DFT results

* MoO₂Br₂* → MoOBr₂* + O* on Mo(321) precovered with 5.4 Si/nm², 1.11 nm² cell: rev-vdW-DF2 (remark: this method missed its lab check on clean surfaces' barriers; it may split as it lands) activation barrier relative to the adsorbed reactant 0.35 eV
* CH₂CC(O)O* → CHCC(O)O* + H* on Ir(100): r2SCAN+rVV10//rev-vdW-DF2 (remark: the same calculation in rev-vdW-DF2 missed its lab check) activation barrier relative to the adsorbed reactant 0.44 eV
* reaction Rh(CH2CHCHCH2)(Cp)* → Rh(CH2CHCHCH2)* + (Cp)* on Rh(211) precovered with 7.9 O per nm², 1.78 nm² cell: optB88-vdW//rev-vdW-DF2 (remark: the same calculation in rev-vdW-DF2 missed its lab check on clean surfaces' barriers; the layer rearranges into a higher form than its reference, and a lower one may exist; the saddle is mainly another motion than the bond's breaking) activation barrier relative to the adsorbed reactant 0.42 eV, transition-state energy relative to the gas-phase reactant -1.61 eV
* CH₃CCH* → CH₃C* + CH* on Co/Si-terminated CoSi₂(110): rev-vdW-DF2 (remark: this method missed its lab check) activation barrier relative to the adsorbed reactant 1.80 eV, transition-state energy relative to the gas-phase reactant -0.72 eV
* ring ligand loss from adsorbed Ni(cyclo[CCHCHCHCH]) to give Ni* and cyclo[CCHCHCHCH]* on the Al termination of NiAl(100): rev-vdW-DF2 (remark: this method missed its lab check; the saddle has no imaginary mode on a rigid slab) activation barrier relative to the adsorbed reactant 0.47 eV
* reaction AlH2(acac)* → AlH(acac)* + H* on Al/Ru-terminated RuAl(110), acac: acetylacetonate: optB88-vdW//rev-vdW-DF2 (remark: the same calculation in rev-vdW-DF2 missed its lab check; the top lies below the separated reactants or products) activation barrier relative to the adsorbed reactant 0.06 eV, transition-state energy relative to the gas-phase reactant -3.59 eV
* SiCl₃N(CH₃)₂* → N(CH₃)₂* + SiCl₃* step on the Si-terminated ZrSi₂(021) slab (bulk axes ordered c < a < b): RPBE//rev-vdW-DF2 (remark: a lower path, on which other bonds change too, may exist; only an estimate, as no saddle converged; the reactant is unbound in this method, so this means little) activation barrier relative to the adsorbed reactant 1.81 eV
* reaction Ti(N(CH3)2)3(Cp)* → Ti(N(CH3)2)2(Cp)* + N(CH3)2* on Si-terminated C54-TiSi2(111) precovered with 8.8 Si per nm², 1.82 nm² cell: optB88-vdW//rev-vdW-DF2 (remark: the same calculation in rev-vdW-DF2 missed its lab check on clean surfaces' barriers; the surface itself rearranges; the search may have missed a lower arrangement of the layer) activation barrier relative to the adsorbed reactant 0.49 eV, transition-state energy relative to the gas-phase reactant -1.10 eV, ETS(covered) − ETS(clean), both relative to the gas phase -0.48 eV
* the reaction SiCl2OCH(CH3)2* → SiClOCH(CH3)2* + Cl* on Si/Ti-terminated Ti5Si3(0001): r2SCAN+rVV10//rev-vdW-DF2 (remark: the same calculation in rev-vdW-DF2 missed its lab check; run without spin, with rev-vdW-DF2's change with spin added; the program warned about an electronic state; further bonds break past the saddle) activation barrier relative to the adsorbed reactant 0.92 eV
* adsorbed Al(C₂H₅)Cl₂ splitting into adsorbed AlCl₂ and C₂H₅ on θ-CuAl₂(101) (Al/Cu-terminated): rev-vdW-DF2 (remark: this method missed its lab check) activation barrier relative to the adsorbed reactant 0.81 eV, transition-state energy relative to the gas-phase reactant -0.69 eV
* the reaction SiHCl3* → SiCl3* + H* on Ni/Si-terminated NiSi(111) precovered with 8.6 CO per nm², 1.16 nm² cell: RPBE//rev-vdW-DF2 (remark: the surface itself rearranges; the reactant is unbound in this method, so this means little) activation barrier relative to the adsorbed reactant 2.89 eV
* the reaction RuCp2* → Ru(cyclo[CCHCHCHCH])(Cp)* + H* on Ru(10-15) precovered with 11.8 H per nm², 1.69 nm² cell: optB88-vdW//rev-vdW-DF2 (remark: the same calculation in rev-vdW-DF2 missed its lab check on clean surfaces' barriers; an adsorbate's ring lies on the surface, and has nearly left its metal) activation barrier relative to the adsorbed reactant 0.52 eV